Calculated properties

Ge monovacancy in the vicinity of the Si0.5Ge0.5(001)/SiO2 interface with Si0.5Ge0.5 epitaxially strained to Si, 6.4 Å deep in Si0.5Ge0.5 from interface 1, site coordinated by 2 Ge and 2 Si by HSE06 (remark: one site in one model; a nearby site is lower; a lower state of another sort isn't counted; this method missed its lab check) -> trap energy E_T − E_V for the 0/-1 transition, with respect to the Si0.5Ge0.5 valence band 0.19 eV, conduction band minimum of Si0.5Ge0.5 minus the (0/-1) charge transition level 0.55 eV, ε(0/-1) − E_VBM, a-SiO2 4.16 eV, trap depth below the conduction band of amorphous SiO2, 0/-1 transition 3.31 eV, trap energy E_T − E_V for the -1/-2 transition, with respect to the Si0.5Ge0.5 valence band 0.50 eV, conduction band minimum of Si0.5Ge0.5 minus the (-1/-2) charge transition level 0.24 eV